Calculated properties

DFT (PBEsol) gives Ti$_{6}$CoS$_{2}$ [P-62m, no. 189] (remark: without LO-TO splitting) a highest phonon wavenumber at q = 0 (without LO–TO splitting) of 356 cm-1.

HSEsol predicts that a free-standing 2D crystal of Al$_{3}$B$_{5}$N$_{5}$P$_{3}$ [Cm, no. 8] (layer number N = 1) has a CBM effective mass of 0.60 m₀.

BEEF-vdW predicts that a film, in (010) orientation, of TiNb$_{3}$Ga$_{2}$ (~13 Å thick, indexed on the ordered crystal's axes, outermost Ga replaced by Al) has a DOS within ~0.2 eV of E$_{F}$ of 1.000 states/eV per atom.

r2SCAN meta-GGA gives Co$_{5}$GaBC [Imm2, no. 44] (remark: doubtful) a Voigt–Reuss–Hill shear modulus of 90.32 GPa, an aggregate Young's modulus Y (VRH) of 235.8 GPa, a ΔE$_{mix}$ vs. Immm Co$_{5}$GaB$_{2}$ and Immm Co$_{5}$GaC$_{2}$ of 7.145 meV per atom, a Voigt-Reuss-Hill Poisson ratio ν$_{VRH}$ of 0.305, a v$_{L}$ (polycrystal) of 6.235 km s⁻¹ and a v$_{t}$ (polycrystal) of 3.302 km s⁻¹.

v2-sregTM gives W incorporated on the Ge sublattice in Hf$_{2}$Ge [I4/mcm, no. 140] (on 1 of 8 sublattice sites) a DOS within ~0.4 eV of E$_{F}$ of 0.665 states/eV per atom.

DFT-LDA predicts that a film, in (110) orientation, of Sc$_{2}$HfGa (~9 Å thick, indexed on the ordered crystal's axes, outermost Ga replaced by Pb) has a calculated E$_{gap}$ of 0.0 eV.

r2SCAN+SOC predicts that Y5SiTe5 [C2/m] (remark: doubtful: it includes the strain energy of another functional's geometry) has a ΔE$_{f}$ of -1.6 eV per atom.

r2SCAN meta-GGA gives a (010)-oriented TaW$_{2}$Mo surface [Imm2, no. 44] (t$_{film}$ = 9.0 Å) a calculated E$_{gap}$ of 0.0 eV.

HSEsol predicts that the (010) surface of In2Al2PSb3 [Cm] (6.6 Å film) has an IP of 5.4 eV.

PET-MAD-S 1.6 (machine-learned potential) gives a (100)-oriented Fr$_{2}$VOF$_{5}$ surface [I4mm, no. 107] (t$_{film}$ = 6.3 Å) a surface energy σ of 0.2 J m-2.

vdW-DF2 predicts that Cd$_{6}$MgMnS$_{4}$Se$_{4}$ [P2/m, no. 10] has a ΔE$_{f}$ of -0.6 eV per atom.

r2SCAN meta-GGA predicts that Ga substituting for Pb (site 2 of 2) in AcFePb2O6 [R3] (1 in 6) (remark: doubtful: the moment doesn't fit the electron count, so bands are partly filled on this k-mesh) has a total spin moment m$_{s}$ of the cell of 14.12 Bohr magnetons and a largest local spin magnetic moment μ$_{spin}$ of 3.991 Bohr magnetons.

MACE-MPA-0 (machine-learned potential) gives GaAl$_{3}$As$_{3}$Sb [Amm2, no. 38] a ΔE$_{f}$ of -0.4 eV per atom.

HSE06+D3(BJ) gives Cl incorporated on the Te sublattice (site 2 of 2) in In$_{4}$Te$_{2}$SeS [R3m, no. 160] (on 1 of 8 sublattice sites) (remark: doubtful) a calculated widest gap in the density of states around E$_{F}$ of 0.712 eV.

r2SCAN meta-GGA gives P substituting for Sb in Ga5AlAs5Sb [Cm] (1 in 4) a ΔE$_{sub}$ of -0.8 eV.

DFT (PBEsol) predicts that a (10-10)-oriented Nb$_{2}$ZnAl$_{3}$ surface [P6$_{3}$/mmc, no. 194] (t$_{film}$ = 13.3 Å) has a surface energy σ of 2.0 J m-2.